Simulation summary

According to OFR2, Li on the Al site (Li_Al) in A15 Nb3Al (12.5% Li) has a DOS within ~0.4 eV of EF of 1.267 states/eV per atom.
According to r2SCAN+D3(BJ)-ATM, a neutral Te-on-Ca antisite (Te_Ca) in CaAg2TeSe4 in No. 74 (32-atom cell) has a DOS within ~0.4 eV of EF of 0.237 states/eV per atom.
According to r2SCAN+SOC, Ta2N in No. 162 has a DOS within ~0.4 eV of EF of 0.347 states/eV per atom.
According to r2SCAN+rVV10+SOC, Al on the As site (Al_As) in ScPd5As in No. 123 (1 in 4) has a DOS within ~0.4 eV of EF of 0.191 states/eV per atom.
According to TM, Pd6NiAu2Sn6 in P3m1 has a DOS within ~0.4 eV of EF of 0.401 states/eV per atom.
According to HISS, PdGaAl in No. 107 has a DOS within ~0.4 eV of EF of 0.189 states/eV per atom.
According to r²SCAN, LaScNi4 in F-43m has a DOS within ~0.4 eV of EF of 0.659 states/eV per atom.
According to BEEF-vdW, TiSi3TaC5 in P3m1 has a DOS within ~0.4 eV of EF of 0.200 states/eV per atom.
At the r²SCAN level, CoNi5S8 in No. 216 shows a DOS within ~0.4 eV of EF of 0.537 states/eV per atom.
According to vdW-DF-cx, In on the Ge site (In_Ge) (3-fold site) in Ge2SbSe3 in No. 2 (1 in 12) has a DOS within ~0.4 eV of EF of 0.252 states/eV per atom.
At the PBEsol+SOC level, As on the Al site (As_Al) in NiAl2O4 spinel (25% As) shows a DOS within ~0.4 eV of EF of 0.426 states/eV per atom, a total spin magnetic moment of the cell of 3.948 Bohr magnetons, a largest local magnetic moment (spin contribution) of 1.480 Bohr magnetons and a maximum on-site orbital magnetic moment (absolute value) of 0.199 Bohr magnetons.
According to HSE, a neutral Ga-on-Se antisite (Ga_Se) (site 1 of 2) in Y6GaAs2Se3 in No. 12 (36-atom cell) has a DOS within ~0.4 eV of EF of 0.224 states/eV per atom.